DFT results

compound; symmetry; functional; result
Ba2NiAgN; No. 123; r2SCAN meta-GGA; "ε_2 at 3 eV excluding the intraband (Drude) term 7.9; ε_2 at 5 eV excluding the intraband (Drude) term 2.8"
Ta3Fe; P4/mmm; r2SCAN meta-GGA; "ε_2 at 0.5 eV excluding the intraband (Drude) term 93; ε_2 at 0.75 eV excluding the intraband (Drude) term 60; ε_2 at 1 eV excluding the intraband (Drude) term 41; ε_2 at 1.25 eV excluding the intraband (Drude) term 38; ε_2 at 1.5 eV excluding the intraband (Drude) term 32; ε_2 at 2 eV excluding the intraband (Drude) term 21"
Sr2Au4InSn3; No. 115; r2SCAN meta-GGA; "ε_2 at 0.5 eV excluding the intraband (Drude) term 45; ε_2 at 0.75 eV excluding the intraband (Drude) term 35; ε_2 at 1 eV excluding the intraband (Drude) term 21; ε_2 at 1.25 eV excluding the intraband (Drude) term 18; ε_2 at 1.5 eV excluding the intraband (Drude) term 18; ε_2 at 2 eV excluding the intraband (Drude) term 16"
Sc4TiPd5; No. 123; r2SCAN meta-GGA; "ε_2 at 0.5 eV excluding the intraband (Drude) term 63; ε_2 at 0.75 eV excluding the intraband (Drude) term 22; ε_2 at 1 eV excluding the intraband (Drude) term 21; ε_2 at 1.25 eV excluding the intraband (Drude) term 12; ε_2 at 1.5 eV excluding the intraband (Drude) term 8.8; ε_2 at 2 eV excluding the intraband (Drude) term 5.4"
La3Pt8Sb; No. 160; r2SCAN meta-GGA; "ε_2 at 3 eV excluding the intraband (Drude) term 17; ε_2 at 5 eV excluding the intraband (Drude) term 9.5"
Ca3AgGa2; No. 123; r2SCAN meta-GGA; "ε_2 at 0.5 eV excluding the intraband (Drude) term 41; ε_2 at 0.75 eV excluding the intraband (Drude) term 44; ε_2 at 1 eV excluding the intraband (Drude) term 18; ε_2 at 1.25 eV excluding the intraband (Drude) term 17; ε_2 at 1.5 eV excluding the intraband (Drude) term 12; ε_2 at 2 eV excluding the intraband (Drude) term 7.9"
V5Ru6Rh; No. 71; r2SCAN meta-GGA; "ε_2 at 3 eV excluding the intraband (Drude) term 36; ε_2 at 5 eV excluding the intraband (Drude) term 10"
Pd6CuSe2; No. 69; r2SCAN meta-GGA; "ε_2 at 3 eV excluding the intraband (Drude) term 11; ε_2 at 5 eV excluding the intraband (Drude) term 5.9"
HfFe3B2; P6/mmm; r2SCAN meta-GGA; "ε_2 at 3 eV excluding the intraband (Drude) term 14; ε_2 at 5 eV excluding the intraband (Drude) term 8.7"
Nb2Ge; No. 139; r2SCAN meta-GGA; "ε_2 at 3 eV excluding the intraband (Drude) term 16; ε_2 at 5 eV excluding the intraband (Drude) term 9.7"
RhAgZn4; No. 12; r2SCAN meta-GGA; "ε_2 at 0.5 eV excluding the intraband (Drude) term 50; ε_2 at 0.75 eV excluding the intraband (Drude) term 44; ε_2 at 1 eV excluding the intraband (Drude) term 31; ε_2 at 1.25 eV excluding the intraband (Drude) term 21; ε_2 at 1.5 eV excluding the intraband (Drude) term 17; ε_2 at 2 eV excluding the intraband (Drude) term 13"
NiRuGe4; I4/mcm; r2SCAN meta-GGA; "ε_2 at 0.5 eV excluding the intraband (Drude) term 78; ε_2 at 0.75 eV excluding the intraband (Drude) term 35; ε_2 at 1 eV excluding the intraband (Drude) term 24; ε_2 at 1.25 eV excluding the intraband (Drude) term 23; ε_2 at 1.5 eV excluding the intraband (Drude) term 21; ε_2 at 2 eV excluding the intraband (Drude) term 15"
ScFe4Sn; No. 216; r2SCAN meta-GGA; "ε_2 at 3 eV excluding the intraband (Drude) term 16; ε_2 at 5 eV excluding the intraband (Drude) term 7.7"
Zr2WZn; P4/mmm; r2SCAN meta-GGA; "ε_2 at 3 eV excluding the intraband (Drude) term 21; ε_2 at 5 eV excluding the intraband (Drude) term 12"
Rb2NiBr6; No. 225; r2SCAN+U+rVV10; "ε_2 at 3 eV excluding the intraband (Drude) term 2.1; ε_2 at 5 eV excluding the intraband (Drude) term 0.69"
SrNiRuGa2; No. 119; r2SCAN meta-GGA; "ε_2 at 0.5 eV excluding the intraband (Drude) term 31; ε_2 at 0.75 eV excluding the intraband (Drude) term 36; ε_2 at 1 eV excluding the intraband (Drude) term 48; ε_2 at 1.25 eV excluding the intraband (Drude) term 36; ε_2 at 1.5 eV excluding the intraband (Drude) term 28; ε_2 at 2 eV excluding the intraband (Drude) term 15"
SrPd3Au9; No. 12; r2SCAN meta-GGA; "ε_2 at 3 eV excluding the intraband (Drude) term 11; ε_2 at 5 eV excluding the intraband (Drude) term 5.1"
Pd8AuSi2; Immm; r2SCAN meta-GGA; "ε_2 at 3 eV excluding the intraband (Drude) term 11; ε_2 at 5 eV excluding the intraband (Drude) term 5.1"
tetragonal Heusler Pt2MnGa; -; r2SCAN meta-GGA; "ε_2 at 3 eV excluding the intraband (Drude) term 15; ε_2 at 5 eV excluding the intraband (Drude) term 9.3"
SrNi6Ge4; No. 187; r2SCAN meta-GGA; "ε_2 at 3 eV excluding the intraband (Drude) term 11; ε_2 at 5 eV excluding the intraband (Drude) term 9.0"
Y2ZrIn; P4/mmm; r2SCAN meta-GGA; "ε_2 at 0.5 eV excluding the intraband (Drude) term 54; ε_2 at 0.75 eV excluding the intraband (Drude) term 39; ε_2 at 1 eV excluding the intraband (Drude) term 33; ε_2 at 1.25 eV excluding the intraband (Drude) term 27; ε_2 at 1.5 eV excluding the intraband (Drude) term 21; ε_2 at 2 eV excluding the intraband (Drude) term 16"
Pt12AuIn3; P4/mmm; r2SCAN meta-GGA; "ε_2 at 3 eV excluding the intraband (Drude) term 13; ε_2 at 5 eV excluding the intraband (Drude) term 5.9"
Sr2Zn2Ga3; C2/m; r2SCAN meta-GGA; "ε_2 at 3 eV excluding the intraband (Drude) term 10; ε_2 at 5 eV excluding the intraband (Drude) term 5.1"
Pd5Sb2; No. 12; r2SCAN meta-GGA; "ε_2 at 0.5 eV excluding the intraband (Drude) term 56; ε_2 at 0.75 eV excluding the intraband (Drude) term 49; ε_2 at 1 eV excluding the intraband (Drude) term 33; ε_2 at 1.25 eV excluding the intraband (Drude) term 23; ε_2 at 1.5 eV excluding the intraband (Drude) term 18; ε_2 at 2 eV excluding the intraband (Drude) term 15"
Zr6AuGa; No. 200; r2SCAN meta-GGA; "ε_2 at 3 eV excluding the intraband (Drude) term 11; ε_2 at 5 eV excluding the intraband (Drude) term 6.8"
La4As2PS; No. 10; r2SCAN+rVV10; "ε_2 at 0.5 eV excluding the intraband (Drude) term 1.1; ε_2 at 0.75 eV excluding the intraband (Drude) term 0.35; ε_2 at 1 eV excluding the intraband (Drude) term 0.23; ε_2 at 1.25 eV excluding the intraband (Drude) term 0.36; ε_2 at 1.5 eV excluding the intraband (Drude) term 1.5; ε_2 at 2 eV excluding the intraband (Drude) term 6.1"
CuAmOSe; No. 129; r2SCAN meta-GGA; "ε_2 at 3 eV excluding the intraband (Drude) term 6.1; ε_2 at 5 eV excluding the intraband (Drude) term 5.0"
YRh3Ge2; No. 191; r2SCAN meta-GGA; "ε_2 at 3 eV excluding the intraband (Drude) term 12; ε_2 at 5 eV excluding the intraband (Drude) term 6.4"
Sn2PTe; R-3m; r2SCAN+rVV10; "ε_2 at 0.5 eV excluding the intraband (Drude) term 36; ε_2 at 0.75 eV excluding the intraband (Drude) term 7.5; ε_2 at 1 eV excluding the intraband (Drude) term 3.8; ε_2 at 1.25 eV excluding the intraband (Drude) term 15; ε_2 at 1.5 eV excluding the intraband (Drude) term 40; ε_2 at 2 eV excluding the intraband (Drude) term 45"
PdI2Br; No. 59; r2SCAN+rVV10; "ε_2 at 0.5 eV excluding the intraband (Drude) term 24; ε_2 at 0.75 eV excluding the intraband (Drude) term 10; ε_2 at 1 eV excluding the intraband (Drude) term 20; ε_2 at 1.25 eV excluding the intraband (Drude) term 18; ε_2 at 1.5 eV excluding the intraband (Drude) term 10; ε_2 at 2 eV excluding the intraband (Drude) term 5.2"
Cu3Au8Ga2; P2/m; r2SCAN meta-GGA; "ε_2 at 0.5 eV excluding the intraband (Drude) term 131; ε_2 at 0.75 eV excluding the intraband (Drude) term 65; ε_2 at 1 eV excluding the intraband (Drude) term 30; ε_2 at 1.25 eV excluding the intraband (Drude) term 18; ε_2 at 1.5 eV excluding the intraband (Drude) term 13; ε_2 at 2 eV excluding the intraband (Drude) term 6.7"
VMn2Fe; F-43m; r2SCAN meta-GGA; "ε_2 at 3 eV excluding the intraband (Drude) term 16; ε_2 at 5 eV excluding the intraband (Drude) term 7.4"